Calculated properties

[binary-encounter-Bethe (BEB) theory on G0W0 levels//ωB97X-D3(BJ)] gaseous ZnCl2, name: zinc dichloride (remark: this method missed its lab check): maximum of the total ionization cross section σ_ion(E) for electron collisions = 9.39 Å²
[HSE06 hybrid DFT] C-site vacancy in the interface region of SiO₂ on a 4H-SiC(112̄0) substrate, 0.7 Å into the 4H-SiC from interface 1, at a site bonded to 4 Si (remark: one site in one model; includes a wider rearrangement of the stack; not converged with the cell's size; this method missed its lab check): vertical +2-to-+1 level measured from the valence band maximum of 4H-SiC = 2.37 eV, E_relax after vertical transition (+2 → +1) = 1.19 eV, vertical +1-to-+2 level measured from the valence band maximum of 4H-SiC = -0.01 eV, E_relax after vertical transition (+1 → +2) = 1.19 eV, ΔQ between the relaxed geometries of charge states +2 and +1 = 4.4 amu^½ Å
[transition-state theory on r²SCAN+rVV10] α-cristobalite SiO₂(101) with a single-silanol density of 4.9 × 10^14 cm⁻², etch step (*O)3Si(OH) + HF(g) + H2O(g) → (*O)3SiF + H2O(g) + H2O(g) (HF replacing OH, with H2O as the proton's relay), 1.63 nm² cell (remark: this method missed its lab check on barriers; a lower path may exist): log10 of the kinetic constant in s⁻¹ for the adsorbed molecule passing over the barrier at 25 °C = -7.0, log10 of the kinetic constant in s⁻¹ for the adsorbed molecule passing over the barrier at 250 °C = 2.2, log10 of the kinetic constant in s⁻¹ for the adsorbed molecule passing over the barrier at 600 °C = 7.1
[rev-vdW-DF2] the reaction MoO2I2* → MoO2I* + I* on Mo(110) precovered with 8.9 C per nm², 1.12 nm² cell (remark: this method puts whole depositions too far uphill; the surface itself rearranges; the layer rearranges into a higher form than its reference, and a lower one may exist; it may split as it lands; the layer has a lower arrangement that the search missed; may include a further rebuilding of the surface): reaction energy with each species adsorbed separately = -0.31 eV
[HSE06 on r²SCAN geometries] In-Ga-Zn oxide (amorphous, 2:1:3 metal atomic ratio), O atom (bonded to 2 In and 2 Zn; 3.91 Å from the defect) at interstitial H (charge +1; as a hydroxyl; nearest metals Ga at 2.5 Å, In at 2.5 Å, Ga at 2.8 Å, Zn at 2.9 Å and In at 2.9 Å) (remark: such values missed their lab check; a learned potential made the glass): C_Q (e²qQ/h) of ¹⁷O = 2.49 MHz
[ωB97M-V/SMD//B3LYP-D4] aqueous Si(OSiH₃)₃-OH + NH₃ reaction (Si–O cleavage, SiO₂ cluster model), 3 further explicit waters, etchant at 1 mol/L, an alternative to the lowest path found, associative path (remark: this method missed its lab check): largest free energy barrier at 25 °C measured from the reactants or any preceding minimum = 134.7 kJ/mol
[PBE0-D3(BJ) on r²SCAN+rVV10 geometries] amorphous As2Se3, reaction As-Se + HF → As-F + H-Se of one molecule with one As-Se bond, at one 2.41 Å bond picked for a low transition state, with the attacked As bonded to 3 Se, and the leaving Se to 2 As at an angle of 89° to the bond (remark: not checked against measurements; a learned potential made the glass): relative energy ΔE of the reactant complex (free gas + empty glass = 0) = -0.41 eV
[optB88-vdW//rev-vdW-DF2] the reaction SiH2I2* → SiH2I* + I* on Si-terminated MnP-type RhSi(011) (axes b < a < c) precovered with 4.4 PF3 per nm², 1.58 nm² cell (remark: the same calculation in rev-vdW-DF2 missed its lab check on clean surfaces' barriers): forward activation barrier from the adsorbed reactant = 1.26 eV, Ea,rev (from separately adsorbed products) = 1.45 eV, apparent activation energy relative to the gas-phase reactant = 0.73 eV
[r2SCAN meta-GGA] rutile SnO2 (P42/mnm), Mg on Sn's site, net spin 2 μB at charge 0 and 1 μB at charge -1 (remark: the spin is unsure; a lower electronic state was found; depends on the cell's size; from an extrapolated curve; such barriers missed their lab check, and real ones can be far lower): classical barrier to electron trapping by the defect in charge state 0, from configuration-coordinate curves = 1.06 eV
[r²SCAN+rVV10] clean InN(0001)-(2×2) surface with In adatoms, neutral S atom on N's site, 1.30 nm² cell (remark: the polar slab has an unscreened field): Bader charge of the S atom in the second atomic layer = -1.10 e, Bader atomic charge of S in the fourth atomic layer from the surface = -1.08 e, Bader charge of the S atom in the sixth atomic layer = -1.06 e
[HSE06 on r²SCAN geometries] indium zinc oxide (amorphous, 5 In per 1 Zn), O atom (bonded to 3 In; 3.00 Å from the defect) at an O vacancy holding one H (charge +1; as H on metal; the missing O was bonded to 3 In; nearest metals In at 1.9 Å, In at 2.0 Å, In at 2.1 Å, In at 3.6 Å and In at 3.7 Å) (remark: such values missed their lab check; a learned potential made the glass): C_Q (e²qQ/h) of ¹⁷O = 5.90 MHz
[TASK on r²SCAN+rVV10 geometries] ferroelectric orthorhombic (Pca2_1) Hf₀.₅Zr₀.₅O₂(111) sandwiched between short-circuited Ir(111) electrodes, 6 cation planes thick, ordered alloy, fcc Ir strained to fit the film, abrupt single-domain model, polarization counted from cubic fluorite, with 1/2 O added and 1/2 H added for each outermost cation at its top interface, polarized toward the top interface (remark: not checked against measurements): Φn(top interface) − Φn(stoichiometric top interface) = 0.74 eV
[r²SCAN on r²SCAN+rVV10 geometries] bare Si₀.₅Ge₀.₅(100) in the p(2×2) buckled-dimer reconstruction, In atom (in CH3In; bonded to C, and to Si and Ge of the surface) of reacted InMe3 (split into CH3In (on Ge and Si), CH3 (on Ge) and CH3 (on Si)), coverage 0.82 per nm² (remark: one random arrangement of the alloy; other products may be lower): Bader charge on In in the ground state = 0.71 e, Bader charge of In with the core hole (hole charge included) = 0.78 e, ΔN_Bader of the adsorbate (core-hole state minus ground state, overestimates charge transfer) = 0.74
[HSE06 (partly with r²SCAN force constants) + T-matrix and Boltzmann transport] ZnInGaO₄ (indium gallium zinc oxide) (R3m, no. 160), Ta at the Zn position, ordered model, charge +3, no free-carrier scattering, 1e20 defects/cm³, 300 K, relaxation-time approximation (remark: the same calculation in r2SCAN missed its lab check on dopants that give free carriers; the defect's scattering is probably a little low; the real, disordered material conducts heat much less well): MFP below which phonons contribute 50% of the lattice thermal conductivity = 230 nm
[r²SCAN ΔSCF] indium zinc oxide (amorphous, 2 In per 1 Zn), In atom (neighbours O at 2.13, 2.14, 2.18, 2.23 and 2.24 Å; H at 1.95 Å; nearest metal Zn at 3.29 Å; 1.95 Å from the defect) at an O vacancy holding one H (charge -1; as H on metal; the missing O was bonded to 4 In; nearest metals In at 2.0 Å, In at 2.2 Å, In at 2.3 Å, In at 2.6 Å and Zn at 3.5 Å) (remark: not checked against measurements; a learned potential made the glass; it may ionize in a larger cell; metals trap two of the electrons, and in HSE06 such forms are almost never as stable as charge +1; without the cell's charged background, about 0.2 eV higher per unit of positive charge): core-electron binding energy shift ΔCEBE of In 3d from the In mean in the defect-free film = -0.20 eV
[RPBE at r²SCAN's lattice] zinc-blende AlAs (F-43m), C on As's site next to interstitial H, charge -2, C2v symmetry, local vibrational mode: the 3rd highest of 14, a bend or wag of H across its bonds to Al and Al: harmonic vibrational frequency (64-site supercell, single k-point) = 777 cm⁻¹
[HSE06 hybrid DFT] hexagonal La2O3 (P-3m1), Si on La's site next to a vacancy of O, charge 0, spin 1/2, on the O site with 4 La at a mean 2.39 Å, about Cs symmetry, nucleus: La with 6 O at 2.38 to 2.76 Å, with the most spin, mean of 2 alike (remark: hardly checked against measurements for such a metal; this charge is never the stable one; the orbital term is left out, and may be large; the isotropic part lacks core polarization): ¹³⁹La A-tensor principal component (smallest in magnitude) = 101 MHz, intermediate-magnitude principal value of the HFC tensor A(¹³⁹La) = 106 MHz, eigenvalue of the ¹³⁹La hyperfine interaction tensor with the largest absolute value = 155 MHz
[HSE06 hybrid DFT] baddeleyite-type hafnium oxide, Nb–Ba defect pair (Nb_Hf–Ba_Hf), charge 0, spin 1/2, about C1 symmetry, nucleus: Hf with 7 O at 1.97 to 2.46 Å, 2.26 Å from the atom with the most spin (remark: this charge is never the stable one): atomic spin population (Voronoi partitioning) = -0.013 electrons, l = 0 projected spin population in the atom's PAW sphere = -0.001 electrons, p-orbital spin population in the atom's PAW sphere = -0.001 electrons, d-projected spin magnetization within the atom's PAW sphere = -0.013 electrons
[PBEsol on rescaled r²SCAN geometries (VASP)] Au (gold) (Fm3̄m, no. 225), calcium on a gold site at a coherent twin boundary (CTB) on (111) (remark: not checked against measurements): E_seg at the site nearest the fault plane, negative for binding = -0.010 eV, E_seg at the most stable site near the fault, negative for binding = -0.019 eV
[DD-PBE0 on HSE06 geometries] zircon-type ZrSiO₄, Al–Al defect pair (Al_Si–Al_Si), charge -1, spin 1/2, about Cs symmetry, nucleus: Al with 4 O at 1.73 Å, part of the defect, 3.3 Å from the atom with the most spin (remark: this charge is never the stable one): ²⁷Al nuclear quadrupole coupling constant (NQCC) = -9.71 MHz, atomic spin population (Voronoi partitioning) = -0.001 electrons
[rev-vdW-DF2] Si(100)-(2×1) with 0.5 ML NH₂ and 0.5 ML H (one of each on every dimer, NH₂ all on one side of the row), band of the Si-N stretch of NH2 bonded to Si (2 modes per cell) at the reacting site after the step N-H* + HfCl4 → N-HfCl3* + HCl, 1.2 nm² cell (remark: not checked against measurements; the product may have lower forms): integrated IR absorption intensity per cell, polarised along the surface normal = 4.5 km/mol
[ωB97M(2) with measured sublimation enthalpies and rev-vdW-DF2's formation energy of the solid] reaction 2 Ti(N(CH3)2)2Cl2(g) + 4 SiH2I2(g) → TiSi2(s) + TiCl4(g) + 2 SiI4(g) + 4 CH3NCH2(g) + 6 H2(g) (remark: the same calculation in ωB97M-V missed its lab check): enthalpy of reaction at 298 K = 4.85 eV
[RPBE//rev-vdW-DF2] CH₃CH₂OH(a) → CH₂CH₂OH(a) + H(a) on Ir(111) precovered with 1.9 hexafluoroacetylacetonato ligands/nm², 1.61 nm² cell, hfac: hexafluoroacetylacetonate (remark: any barrier to entering the layer is left out): apparent activation energy relative to the gas-phase reactant = 1.30 eV
[HSE06 on r²SCAN geometries] amorphous Ga-Zn oxide (Ga:Zn = 1:5), O atom (bonded to 1 Ga and 3 Zn; 3.76 Å from the defect) at an O vacancy (charge +2; the missing O was bonded to 4 Zn; nearest metals Zn at 2.1 Å, Zn at 2.4 Å, Zn at 2.5 Å, Zn at 2.5 Å and Zn at 3.0 Å) (remark: such values missed their lab check; a learned potential made the glass): C_Q (e²qQ/h) of ¹⁷O = -2.07 MHz